gas-phase protolysis SiH(N(CH3)2)3 + CH3OH → Si(N(CH3)2)3(OCH3) + H2 by ωB97X-D3(BJ) => Si–H bond distance (reacting bond, first reactant) 1.49 Å, Si-H Mayer BO (reacting bond, reactant 1) 0.97, Hirshfeld partial charge on the Si atom of the first reactant 0.41 e, internuclear distance of the reacting H–O bond in the second reactant 0.96 Å, H–O Mayer bond order in the second reactant (reacting bond) 0.98
bare monoclinic HfO2(-111), one impact of a neutral 25 eV Ar atom, incident at 55° from the normal, on a line that passes 1.80 Å from Hf 1.2 Å below the top and 1.58 Å from O 0.4 Å below the top, slab at 0 K, at the moment of the greatest force on the projectile by RPBE on r2SCAN geometries (remark: not checked against measurements; one trajectory, not a mean) => potential energy referenced to the undisturbed surface and a distant projectile 10.52 eV
hexagonal BN, pair made of a Mg substitutional on B and a Si substitutional on B (MgB–SiB), at the measured lattice, charge +1, spin 1/2, about C1 symmetry, nucleus: N with 2 B at 1.43 to 1.44 Å and 1 Mg at 2.00 Å, with the most spin by r2SCAN on HSE06 geometries (remark: in a test radical the isotropic part was over 25% off the all-electron value) => isotropic part of the nitrogen-14 hyperfine tensor 60.7 MHz, nitrogen-14 anisotropic hyperfine parameter (A∥ − a)/2 33.6 MHz
self-trapped holes (a peroxide at charge +2) in amorphous In-Zn oxide (In:Zn = 5:1), charge +2, as a peroxide ion, with O bonded to In at 2.22 Å, In at 2.29 Å, and O bonded to Zn at 1.95 Å, In at 2.16 Å by DFT (r2SCAN) (remark: a learned potential made the glass) => length of the O-O bond 1.480 Å, harmonic frequency of the defect's highest localized mode with the host clamped 866 cm^-1, mean Bader charge on those oxygen atoms -0.70 e
OZn, Au substitutional on Zn (AuZn), net spin moment: 1 μB for charge 0, 0 μB for charge -1 by r2SCAN + one-dimensional multiphonon theory with HSE06 coupling (remark: from an extrapolated curve; other routes probably dominate; near or past the s-wave limit, so it only shows fast capture; depends on where the coupling is taken; such values missed their lab check badly, and real capture can be far faster) => direct nonradiative multiphonon hole capture cross section at T = 300 K, initial charge state -1 1.1e-13 cm²
single Ta atom adsorbed at the B step edge (triangular microfacet) of Pt(111) by r2SCAN+rVV10 (remark: the adatom is metastable, as it's lower once it enters or rearranges the surface; the slab's magnetism may be an artefact) => E(step foot) − E(terrace) -1.418 eV
individual Hf atom on the (110) surface of W by DFT-PBEsol (remark: the same calculation in r2SCAN+rVV10 missed its lab check on barriers) => hopping diffusion barrier E<sub>hop</sub> along the lowest-barrier direction 0.529 eV
Ta2Si (I4/mcm), free-standing 0.72 nm thick (100) film, 7 atomic layers, both faces Si-terminated, 300 K, current along [001] by RPBE on rescaled r2SCAN geometries (remark: not checked against measurements) => ballistic-limit G/W 8.03 G₀/nm, Sharvin conductance per unit area 0.856 ×10¹⁵ S/m², ratio of ballistic conductance per cross-sectional area to that of the bulk 1.72, electrical conductivity normalized to the bulk value for the same constant relaxation time 1.88
reaction Mo(C6H6)2* + O* → Mo(C6H6)* + cyclo[CH(O)CHCHCHCHCH]* on Mo(110) by harmonic transition-state theory on rev-vdW-DF2 (remark: this method missed its lab check on barriers; an adsorbate's ring lies on the surface, and has nearly left its metal; the path may rise further; only an estimate, as no saddle converged) => common logarithm of the rate constant of the back reaction in s⁻¹ per site, at 300 °C and unit coverages -11.0
GaN, pair made of a Sn substitutional on Ga and a N interstitial (Sn<sub>Ga</sub>–N<sub>i</sub>), most stable configuration of each charge state by DFT (r2SCAN) (remark: not checked against measurements) => relaxation volume ΔV<sub>rel</sub> of the 0 charge state 16.4 Å3, slope of the defect formation energy versus biaxial strain in the (001) plane (tensile positive) for charge state 0 -403 meV/%, strain sensitivity of the defect formation energy under [100] uniaxial tensile stress, signed minimum over orientations (q = 0) -139 meV/%, strain derivative of the defect formation energy for uniaxial stress along [100] (tensile strain positive), charge state 0, maximum over defect orientations -129 meV/%
HfZrO4 (Pc), La on Hf's site next to a vacancy of O, polar orthorhombic phase, Hf and Zr in alternate (001) planes, charge 0, spin 1/2, on the O site with 2 Hf and 1 Zr at a mean 2.11 Å, about C1 symmetry, nucleus: Hf with 6 O at 2.03 to 2.22 Å, 3.6 Å from the atom with the most spin by DD-PBE0 on HSE06 geometries (remark: the isotropic part lacks core polarization) => ¹⁷⁷Hf Fermi contact hyperfine interaction 54.2 MHz, ¹⁷⁷Hf anisotropic hyperfine parameter b (A∥ = a + 2b) 8.32 MHz
NbN (P-6m2), Ta migration by the vacancy mechanism, on Nb's site, paired with a vacancy of Nb, rich limits set by the pure elements or spontaneous vacancies, ignoring other compounds by PBEsol on r2SCAN geometries (remark: the same calculation in r2SCAN missed its lab check; diffusion in real samples may be far faster) => activation energy for diffusion including vacancy formation in the niobium-rich limit 6.87 eV, activation energy for diffusion including vacancy formation in the nitrogen-rich limit 4.21 eV